DFT results

| crystal | symmetry | system | theory | remark | theoretical strength in shear τth (first local maximum of the Cauchy stress) [GPa] |
|---|---|---|---|---|---|
| NiGe | Pnma, orthorhombic | MnP-type structure, axes b < a < c, in shear on (010) along [001], other stresses relaxed | RPBE | the same calculation in r2SCAN missed its lab check | 4.57 |